Calculated properties

Sc4As3P [Pm-3m, no. 221] / DFT (PBEsol) / bulk modulus 96 GPa
Cu8Ag4Ni3Co [P3m1, no. 156] / EAM (force field) / bulk modulus 121 GPa